| Compound | Case | Theory | Remark | Result |
|---|---|---|---|---|
| gaseous SnCl2(NCMe) | name: (acetonitrile)dichlorotin | ωB97X-D3(BJ) | - | zero-point energy 1.322 eV |
| gaseous GeF4⁺ | doublet, cation of: germanium tetrafluoride | ωB97X-D3(BJ) | - | zero-point energy 0.242 eV; lowest harmonic wavenumber 146 cm-1; highest harmonic wavenumber 906 cm-1 |
| gaseous TiCpMe3⁺ | doublet, rearranged, cation of: (cyclopentadienyl)trimethyltitanium | ωB97X-D3(BJ) | - | zero-point energy 5.352 eV |
| gaseous SiMe(NHMe)⁺ | doublet, cation of: methyl(methylamido)silicon | ωB97X-D3(BJ) | - | zero-point energy 2.511 eV |
| gaseous GaCl(AsH3) | name: (arsine)chlorogallium | ωB97X-D3(BJ) | - | zero-point energy 0.676 eV; lowest harmonic wavenumber 84 cm-1; highest harmonic wavenumber 2314 cm-1 |
| gaseous CMe2⁻ | doublet, anion of: dimethylcarbon | ωB97X-D3(BJ) | - | zero-point energy 2.014 eV |
| gaseous GaH2(NMe3)⁺ | singlet, cation of: dihydrido(trimethylamine)gallium | ωB97X-D3(BJ) | - | zero-point energy 3.756 eV |
| gaseous W(OH)4⁻ | doublet, anion of: tetrahydroxotungsten | ωB97X-D3(BJ) | - | zero-point energy 1.438 eV |
| gaseous Mo(C6H6)⁻ | doublet, anion of: (benzene)molybdenum | ωB97X-D3(BJ) | - | zero-point energy 2.741 eV |
| gaseous ZrOBr | name: bromooxozirconium | ωB97X-D3(BJ) | - | zero-point energy 0.090 eV |
| gaseous CoOBr2⁺ | quintet, rearranged, cation of: dibromooxocobalt | ωB97X-D3(BJ) | - | zero-point energy 0.107 eV |
| gaseous MoCp2(NH2)2⁻ | doublet, anion of: diamidobis(cyclopentadienyl)molybdenum | ωB97X-D3(BJ) | a ground state's spin is unsure | zero-point energy 5.941 eV |
| gaseous GeCl3(OMe) | name: trichloro(methoxy)germane | ωB97X-D3(BJ) | - | zero-point energy 1.283 eV |
| gaseous CMe⁻ | triplet, anion of: methylcarbon | ωB97X-D3(BJ) | - | zero-point energy 0.958 eV; lowest harmonic wavenumber 890 cm-1; highest harmonic wavenumber 2855 cm-1 |
| gaseous Sc(MeCp) | name: (methylcyclopentadienyl)scandium | ωB97X-D3(BJ) | - | zero-point energy 3.041 eV |
| gaseous ZnCl(acac) | name: (acetylacetonato)chlorozinc | ωB97X-D3(BJ) | - | zero-point energy 3.124 eV |